HSE06 run on C replacing O, plus added H, near the interface of an amorphous HfO₂ layer on amorphous In₃GaZn₂O₈, in the amorphous In₃GaZn₂O₈, 2.5 Å away from interface 1 (remark: one site in one model; a metastable level; the glass itself may hold the carrier; the passivant doesn't stay bonded at the defect; includes a wider rearrangement of the stack; its depth differs with its charge; this method missed its lab check) finished: +4/+3 trap level above the valence band edge of amorphous In₃GaZn₂O₈ = 1.86 eV
HISS run on N replacing O near the interface of an amorphous Al₂O₃ layer on amorphous In₃GaZn₂O₈, in the amorphous In₃GaZn₂O₈, 6.9 Å away from interface 1 (remark: one site in one model; a metastable level in HSE06; includes a wider rearrangement of the stack; its depth differs with its charge; the same calculation in HSE06 missed its lab check) finished: +5/+4 trap level above the valence band edge of amorphous In₃GaZn₂O₈ = 2.09 eV, +4/+3 trap level above the valence band edge of amorphous In₃GaZn₂O₈ = 1.99 eV